Calculated properties

Q: What does rev-vdW-DF2 give for Al in place of one Ti atom in the top plane of the Si/Ti-terminated C54-TiSi2(131) surface (cell edges a₀ < b₀ < c₀)?
A: The Δz of Al from the topmost clean-surface atoms (positive outward) is -0.29 Å, the shift of Al from its lattice site is 0.25 Å, the shortest Al–Si distance is 2.57 Å, the shortest Al–Ti distance is 2.93 Å, the Al Bader charge is 1.24 e and the Δr_max (host atoms) is 0.22 Å.

Task: estimate the LAK on r2SCAN geometries result for a Zn atom (bonded to 4 O at 1.94 to 2.10 Å) in amorphous In-Ga-Zn-O (In:Ga:Zn = 5:1:3) (quenched structure 2, no defects) (remark: such values missed their lab check; a learned potential made the glass).
Answer: zinc-67 quadrupolar coupling C_Q 14.8 MHz

Q: What does LAK + Boltzmann transport with a constant mean free path give for Pd3Pb2Te2 (Pmmn) (r2SCAN structure, axes a < c < b) (remark: not checked against measurements)?
A: The [ρ(B) − ρ(0)]/ρ(0) (orbital, B ⊥ J, mean of three axes, Bλ = 100 T nm) is 2.1 %, the [ρ(B) − ρ(0)]/ρ(0) (orbital, B ⊥ J, mean of three axes, Bλ = 1000 T nm) is 60 %, the orbital Δρ/ρ (B ∥ I, three-axis average, Bℓ = 100 T nm) is 1.1 % and the orbital Δρ/ρ (B ∥ I, three-axis average, Bℓ = 1000 T nm) is 16 %.

Task: estimate the HSE06-D3(BJ)//r2SCAN+rVV10 result for the reaction Hf(NMe2)4 → Hf(NMe2)3* + NMe2* (dissociative adsorption) on clean amorphous HfO2 surface (lateral cell size 1.19 nm²) (remark: not checked against measurements; one patch of a glass that a learned potential made).
Answer: E(product) − E(separated reactants) -3.33 eV and reaction energy (from the separated reactants to the product, at the best site found) -4.68 eV

Q: What does PBEsol on HSE06 geometries give for a fluorine–vacancy defect pair (F_{O}–V_{Si}) in quartz (silica) (P3221, no. 154) (charge 0, spin 1/2, about C1 symmetry, nucleus: F with 1 Si at 1.58 Å, part of the defect, 3.15 Å from the atom with the most spin)?
A: The spin-up minus spin-down electron count in the atom's Voronoi cell is -0.001 electrons.

Task: estimate the harmonic transition-state theory on optB88-vdW//rev-vdW-DF2 result for the conversion of adsorbed CCHCHC(O)CHC and adsorbed oxygen into adsorbed CCHC(O)CHCC and adsorbed OH on Mo(110) (remark: the same calculation in rev-vdW-DF2 missed its lab check on barriers).
Answer: log10 of the forward rate constant in s⁻¹ at 200 °C, per site at unit coverages -7.2, log10 of the forward rate constant in s⁻¹ at 300 °C, per site at unit coverages -3.6, log10 of the forward rate constant in s⁻¹ at 400 °C, per site at unit coverages -1.1 and lg(k_rev/s⁻¹) at 300 °C, site-normalised, unit coverages 5.6

Task: estimate the r2SCAN+rVV10 result for a free-standing (11-20) film of 10 cation layers cut from wurtzite (P63mc) ZnO (with 4 H2O taken up on each face per 29 Å² cell) (remark: not checked against measurements).
Answer: energy with respect to bulk wurtzite (P63mc) and gas-phase H2O at 0 K -171.0 meV per cation

Task: estimate the PBE0-D3(BJ) on r2SCAN+rVV10 geometries result for one H2 molecule in Si30B8O72 model of borosilicate glass with four B for every 15 Si (diffusion bottleneck of a single cell, in an Si8B2O10 ring, centered 2.05 Å from the closest atom of the guest-free glass, closest contact d(H–O) = 2.27 Å) (remark: not checked against measurements; the glass is a bond-switching model).
Answer: overall permeation barrier along the optimal minimum-energy path (MEP) through the glass, referenced to the isolated gas species 0.40 eV and migration energy Em (deepest site to the peak of the lowest-barrier path across the glass) 0.56 eV

Task: estimate the LDA result for rutile-phase TiO2 containing 1 Nd and 1 Ta in place of Ti atoms per 8 formula units (lowest in energy of the arrangements tried, relaxed to σij = 0, P1 space group, indexed on the ideal rutile cell with a ≤ b) (remark: the same calculation in PBEsol on the r2SCAN+rVV10 structure missed its lab check; functionals give different forms of the rutile cell).
Answer: ε∞ along a 6.28, electronic dielectric constant ε∞ along b 6.25 and optical-frequency dielectric constant for E ∥ c 7.21

Q: What does scalar-relativistic PBE0 give for an isolated N⁰–K⁰ atom pair (unrestricted formalism, lowest electronic state obtained) (remark: unlike r2SCAN's)?
A: The Nα − Nβ at R = 0.2 Å is 0.00, the Nα − Nβ at R = 0.25 Å is 0.00 and the Nα − Nβ at R = 0.3 Å is 0.00.

Q: What does PBEsol + dilute-defect thermodynamics give for RhSi (Pnma) (0.2 at.% excess Si) (remark: the same calculation in r2SCAN missed its lab check on diffusion in compounds; a lower path may exist)?
A: The Q_eff (E_f + Em) for diffusion via Rh vacancies, ∥ a, 300 °C is 3.39 eV, the total effective activation energy Qa for diffusion parallel to the a axis by the Rh antisite/vacancy defect pair at 300 °C, sum of formation and migration terms is 10.86 eV, the total effective activation energy Qa for diffusion parallel to the a axis by the Si antisite/vacancy defect pair at 300 °C, sum of formation and migration terms is 3.08 eV, the effective Ea of diffusion by the divacancy mechanism at 300 °C, a direction, sum of formation and migration energies is 5.02 eV, the apparent activation energy of a-axis diffusion by the Rh interstitial mechanism at 300 °C, including defect formation and migration is 6.63 eV and the apparent activation energy of a-axis diffusion by the Si interstitial mechanism at 300 °C, including defect formation and migration is 3.03 eV.

Task: estimate the PBE0-D3(BJ)//ωB97X-D3(BJ) result for the gas-phase dissociative ionization e⁻ + Ir(acac)(cod) → Ir(cod) + acac⁺ (rearranged) + 2 e⁻ (acac: acetylacetonato, cod: 1,5-cyclooctadiene) (remark: not checked against measurements).
Answer: reaction threshold energy from thermochemistry at 0 K 13.42 eV